NaLiSrBr₄ [Cm], under 2 GPa / PET-OMAD-S (machine-learned potential) / cell volume per atom: 27.0 Å^3/atom
Ti<sub>6</sub>Zn<sub>2</sub>C [P-62m, #189] / HSE12s / calculated energy gap: 0.00 eV
ScNiGa [P6<sub>3</sub>/mmc, #194] / PBEsol / lowest q = 0 optical phonon frequency ν<sub>opt</sub> (minus sign if imaginary): 88.78 cm⁻¹
BiTeF [P6<sub>3</sub>mc, #186] / r²SCAN+D3(BJ)-ATM / formation enthalpy: -1.21 eV atom⁻¹
ordered MgZn<sub>0.5</sub>Cd<sub>0.5</sub>TiO<sub>4</sub> [Imm2, #44] / r²SCAN+D3(BJ)-ATM / cell volume per atom: 11.2 Å^3/atom
ordered In<sub>0.5</sub>Ga<sub>0.25</sub>Al<sub>0.25</sub>P [P3m1, #156] / DD-r²SCANH / calculated lowest direct band-gap energy E<sub>dir</sub>: 1.720 eV
HfAu<sub>2</sub> [P6/mmm, #191] / r²SCAN / calculated energy gap: 0.00 eV
GaAl<sub>2</sub>N<sub>3</sub> [P3m1, #156], (0001) plane strained biaxially by -2% / PET-OMat-S (machine-learned potential) / strain energy: 12.92 meV per atom / ⟨σ<sub>∥</sub>⟩ (tension positive): -9.713 GPa